{"compound": "4H-SiC (P63mc) with a substitutional Mn concentration of 3.0×10²¹/cm³ (6.25% of Si lattice sites)", "system": "charge-neutral periodic doping, quasicubic site bonded to 4 carbon atoms, cell fixed to the undoped r2SCAN lattice, dopant site symmetry 3m, no spin-orbit interaction", "method": "TASK on r2SCAN geometries", "remark": "not checked against measurements; another form is close in energy, and other methods may prefer it; the conduction band edge is ill-defined", "energy shift of the lowest minority-spin split CBM level relative to the undoped host [eV]": -0.107, "spectral weight of the lowest level of the split conduction band edge (minority spin) [%]": 62, "minority-spin CB edge shift (doped − undoped), second-lowest split level [eV]": 0.022, "minority-spin spectral weight of the second-lowest level of the split conduction band edge [%]": 15}